(11-20) ScTaN₂ surface in P6₃/mmc, no. 194, 7.6-Å-thick slab | r²SCAN | average DOS within approximately ±0.2 eV of the Fermi level 0.313 states/eV per atom
LaAuGe, (11-20) film, about 9 Å thick (on the ordered crystal's own axes) | HISS | average DOS within approximately ±0.2 eV of the Fermi level 0.438 states/eV per atom
TiRuCoAl in F-43m, (110) surface, 10.4 Å film | MVS | average DOS within approximately ±0.2 eV of the Fermi level 0.498 states/eV per atom
(100) ScNiP surface in Pnma, no. 62, 6.3-Å-thick slab | LDA | average DOS within approximately ±0.2 eV of the Fermi level 0.776 states/eV per atom